{"formula": "Fe4Sr3Li2O11", "sg": "#65", "xc": "r2SCAN+U", "remark": "the magnetic order is undecided", "largest atomic moment [μB]": 3.74, "magnetisation [T]": 0.00, "size of the spin polarisation at Fermi level [%]": 0.0, "lead of parallel spins over the best other order [meV per magnetic atom]": -51}
{"formula": "FeCsSe2", "sg": "#71", "xc": "DFT-PBE", "largest atomic moment [μB]": 2.88, "magnetisation [T]": 0.00, "lead of parallel spins over the best other order [meV per magnetic atom]": -372}